DFT results

* Pb₃S₂Te (P3̄m1, trigonal): TM computed E_g (direct) 0.613 eV
* Cu2ZnSnS4 (I-4), +3% uniaxial strain along [001]: r²SCAN computed E_g (direct) 0.469 eV